DFT results

Calculations on Hf2TaSi2(1 0 0) surface (P4/mbm) (16.9 Å film) with GGA-PBEsol yield a surface energy γ of 2.88 J/m2.
Calculations on the (101) surface of TaNb4Ge3 (I4/mcm) (9.1 Å film) with HSE (remark: doubtful: it includes the strain energy of another functional's geometry) yield a surface energy γ of 2.01 J/m2.
With HSE, we obtain for Ir3Pt(1 1 0) surface (P4/mmm) (5.8 Å film) (remark: doubtful: it includes the strain energy of another functional's geometry) a surface energy γ of 2.95 J/m2.
Calculations on Ge3Te4(0 0 1) surface (C2/m) (12.4 Å film) with PET-OMat-S (machine-learned potential) yield a surface energy γ of 0.06 J/m2.
Calculations on the (100) surface of CdTe (Pbca) (7.8 Å film) with LDA (remark: doubtful: it includes the strain energy of another functional's geometry) yield a surface energy γ of 0.14 J/m2.
With r²SCAN, we obtain for the (100) surface of KFeAgF6 (C2) (5.9 Å film) a surface energy γ of 0.36 J/m2.
With GGA-PBEsol, we obtain for CaC4O4(1 1 0) surface (I41/amd) (4.9 Å film) a surface energy γ of 0.35 J/m2.
Calculations on HgZn3S3Se(11-20) surface (R3m) (9.8 Å film) with r²SCAN yield a surface energy γ of 0.37 J/m2.
With HSE, we obtain for the (11-20) surface of Ge5Si4C (R3m) (5.7 Å film) (remark: doubtful: it includes the strain energy of another functional's geometry) a surface energy γ of 0.86 J/m2.
Calculations on In3SbTe2(1 0 0) surface (Immm) (4.3 Å film) with GGA-PBEsol yield a surface energy γ of 0.37 J/m2.
With HSE, we obtain for PdIn2(0 1 0) surface (Fddd) (4.9 Å film) (remark: doubtful: it includes the strain energy of another functional's geometry) a surface energy γ of 0.84 J/m2.
With HSE, we obtain for Zr3InC(1 0 0) surface (C2/m) (9.7 Å film) (remark: doubtful: it includes the strain energy of another functional's geometry) a surface energy γ of 1.80 J/m2.
With r2SCAN+rVV10, we obtain for Ba2SrSn2Sb4(0 1 0) surface (C2/m) (8.0 Å film) a surface energy γ of 0.57 J/m2.
With PET-OMat-S (machine-learned potential), we obtain for the (100) surface of Ca3Hf2TaN6 (C2/m) (20.8 Å film) a surface energy γ of 0.91 J/m2.
Calculations on Ba2CuO4(0 0 1) surface (I4/mmm) (6.4 Å film) with WC yield a surface energy γ of 0.42 J/m2.
Calculations on the (100) surface of La5Se4S (I4/mmm) (6.3 Å film) with GGA-PBEsol yield a surface energy γ of 0.99 J/m2.
With r²SCAN, we obtain for IrPd5(11-20) surface (P-6m2) (8.2 Å film) a surface energy γ of 1.86 J/m2.
Calculations on RuAsSe(1 0 0) surface (P21/c) (11.2 Å film) with GGA-PBEsol yield a surface energy γ of 1.19 J/m2.
With r²SCAN, we obtain for Pd2In(1 1 0) surface (C2/m) (3.7 Å film) a surface energy γ of 1.43 J/m2.
Calculations on clinopyroxene MnGeO3(0 0 1) surface (10.3 Å film) with r²SCAN (remark: not the ground state) yield a surface energy γ of 1.08 J/m2.
With PET-OMat-S (machine-learned potential), we obtain for PuIn(1 1 0) surface (P4/mmm) (11.0 Å film) a surface energy γ of 0.87 J/m2.
With HSEsol, we obtain for Ni3Ti-type TiPt3(0001) surface (4.5 Å film) (remark: doubtful: it includes the strain energy of another functional's geometry) a surface energy γ of 2.18 J/m2.
With HSE, we obtain for Ta3Ru4Al(11-20) surface (R-3m) (8.7 Å film) (remark: doubtful: it includes the strain energy of another functional's geometry) a surface energy γ of 2.37 J/m2.
Calculations on the (010) surface of Sc6Ir5Pt (Cmmm) (13.3 Å film) with r²SCAN yield a surface energy γ of 2.08 J/m2.
With LDA, we obtain for In4PAs2Sb(1 0 0) surface (I-42m) (15.4 Å film) (remark: doubtful: it includes the strain energy of another functional's geometry) a surface energy γ of 0.98 J/m2.
With r²SCAN, we obtain for Ru2CoNiGe4(0 1 0) surface (Cm) (9.3 Å film) a surface energy γ of 1.70 J/m2.
Calculations on Mg8Pt2Bi3(1 1 0) surface (Cmmm) (15.3 Å film) with LDA (remark: doubtful: it includes the strain energy of another functional's geometry) yield a surface energy γ of 0.72 J/m2.
Calculations on wolframite-type ScTaO4(1 1 0) surface (P2/c) (3.7 Å film) with HSE yield a surface energy γ of 1.13 J/m2.
With PET-OMat-S (machine-learned potential), we obtain for the (110) surface of BaCaZnIn (F-43m) (5.5 Å film) a surface energy γ of 0.34 J/m2.
Calculations on the (100) surface of SrCd2Ge2 (I4/mmm) (4.5 Å film) with r²SCAN yield a surface energy γ of 0.72 J/m2.
With SevenNet-l3i5 (machine-learned potential), we obtain for the (101) surface of W2Co (I4/mcm) (11.1 Å film) a surface energy γ of 3.92 J/m2.
Calculations on AuCu3In(1 0 0) surface (Imma) (8.2 Å film) with r²SCAN yield a surface energy γ of 1.25 J/m2.